{"compound": "Mg5Zn3O8", "space_group": "F222", "system": "neutral Mg vacancy (site 1 of 3), 32-atom cell", "method": "DFT (r2SCAN)", "remark": "doubtful", "total spin moment per cell [Bohr magnetons]": 2}